DFT results

## MgZnGa3AlO8 (space group R3m)
SevenNet-l3i5+D3(BJ) (machine-learned potential) results
transverse sound velocity v_t of the polycrystalline aggregate: 3.836 km/s
elastic Debye temperature θ_D: 586.5 K

## Hg3ZnSeSTe2 (space group Cm)
PET-OMAD-S (machine-learned potential) results
transverse sound velocity v_t of the polycrystalline aggregate: 1.414 km/s
elastic Debye temperature θ_D: 154.5 K

## Ta3C2N (space group R32)
MACE-MPA-0 (machine-learned potential) results
transverse sound velocity v_t of the polycrystalline aggregate: 2.639 km/s
elastic Debye temperature θ_D: 392.7 K

## Pb6Te2SeS3 (space group C2/m)
PET-OMAD-S (machine-learned potential) results
transverse sound velocity v_t of the polycrystalline aggregate: 1.655 km/s
elastic Debye temperature θ_D: 179.8 K

## SrCaPd2In (space group Cc)
SevenNet-0 (machine-learned potential) results
transverse sound velocity v_t of the polycrystalline aggregate: 1.502 km/s
elastic Debye temperature θ_D: 172.6 K

## Hf2Ni8As3P (space group Amm2)
PET-OMat-S (machine-learned potential) results
transverse sound velocity v_t of the polycrystalline aggregate: 2.581 km/s
elastic Debye temperature θ_D: 366.7 K

## MgHgIn4S8 (space group F-43m)
PET-MAD-S 1.6 (machine-learned potential) results
transverse sound velocity v_t of the polycrystalline aggregate: 2.252 km/s
elastic Debye temperature θ_D: 265.3 K

## Ta2NbCo8Al (space group C2/m)
MACE-MPA-0 (machine-learned potential) results
transverse sound velocity v_t of the polycrystalline aggregate: 2.839 km/s
elastic Debye temperature θ_D: 409.7 K

## Sc4Pd3PtSb4 (space group P-43m)
GGA-PBEsol results
transverse sound velocity v_t of the polycrystalline aggregate: 2.595 km/s
elastic Debye temperature θ_D: 313.8 K

## Hf3ZrTi2N6 (space group Pm)
PET-OMat-S (machine-learned potential) results
transverse sound velocity v_t of the polycrystalline aggregate: 3.727 km/s
elastic Debye temperature θ_D: 552.6 K

## In3PAs2 (space group Imm2)
GFN1-xTB (tight binding) results
transverse sound velocity v_t of the polycrystalline aggregate: 1.809 km/s
elastic Debye temperature θ_D: 200.9 K

## Ni3RuAl4 (space group Im-3m)
PET-OMat-S (machine-learned potential) results
transverse sound velocity v_t of the polycrystalline aggregate: 3.517 km/s
elastic Debye temperature θ_D: 504.6 K

## Au6AsPS6 (space group R3)
PET-MAD-S 1.6 (machine-learned potential) results
transverse sound velocity v_t of the polycrystalline aggregate: 1.064 km/s
elastic Debye temperature θ_D: 127.2 K

## Ba2Se3S (space group Pc)
MACE-MPA-0+D3(BJ) (machine-learned potential) results
transverse sound velocity v_t of the polycrystalline aggregate: 1.443 km/s
elastic Debye temperature θ_D: 152.7 K

## Ti4V4Mn4FeCo3 (space group I4mm)
SevenNet-0 (machine-learned potential) results
transverse sound velocity v_t of the polycrystalline aggregate: 2.420 km/s
elastic Debye temperature θ_D: 352.9 K

## In3GaAs3P (space group Amm2)
MACE-MPA-0+D3(BJ) (machine-learned potential) results
transverse sound velocity v_t of the polycrystalline aggregate: 2.110 km/s
elastic Debye temperature θ_D: 236.1 K

## MgZn3Si4N8 (space group P1)
PET-MAD-S 1.6 (machine-learned potential) results
transverse sound velocity v_t of the polycrystalline aggregate: 5.173 km/s
elastic Debye temperature θ_D: 783.8 K

## HfZr3N4 (space group Pm-3m)
PET-OMat-S (machine-learned potential) results
transverse sound velocity v_t of the polycrystalline aggregate: 3.864 km/s
elastic Debye temperature θ_D: 559.2 K

## Si5Ge3 (space group P-43m)
GFN1-xTB (tight binding) results
transverse sound velocity v_t of the polycrystalline aggregate: 3.539 km/s
elastic Debye temperature θ_D: 413.8 K

## Al3InSb4 (space group P-43m)
GGA-PBE results
transverse sound velocity v_t of the polycrystalline aggregate: 2.422 km/s
elastic Debye temperature θ_D: 253.7 K

## YAlGaN3 (space group Cc)
PET-OMat-S (machine-learned potential) results
transverse sound velocity v_t of the polycrystalline aggregate: 3.789 km/s
elastic Debye temperature θ_D: 535.2 K

## Sn3Pb5S2Se2Te4 (space group P1)
MACE-MPA-0 (machine-learned potential) results
transverse sound velocity v_t of the polycrystalline aggregate: 1.473 km/s
elastic Debye temperature θ_D: 155.1 K

## Y3LuNi4Sb4 (space group P-43m)
GGA-PBEsol results
transverse sound velocity v_t of the polycrystalline aggregate: 2.837 km/s
elastic Debye temperature θ_D: 343.3 K

## Cs3Bi2AsF18 (space group P-3)
PET-MAD-S 1.6 (machine-learned potential) results
transverse sound velocity v_t of the polycrystalline aggregate: 1.192 km/s
elastic Debye temperature θ_D: 149.9 K